First-principles data

clean Cu(111) surface, surface Cu atom (bonded to 9 Cu, and to Si of the adsorbate; level with the adsorbate-free surface's top heavy atom; Cu-Cu 2.49 to 2.59 Å, Cu-adsorbate Si 2.28 Å) beside the adsorbed product of the step SiH2Cl2 → SiH2Cl* + Cl*, 1.14 nm⁻² coverage
functional: PBEsol ΔSCF on r²SCAN+rVV10 geometries
remark: its lab check passed, but had no case like this; the product may have lower forms
core-level Cu 2p3/2 binding energy (from the Fermi level, calibrated to one measured line): 933.11 eV
core-level Cu 2p3/2 binding-energy shift (relative to the substrate's own line): 0.30 eV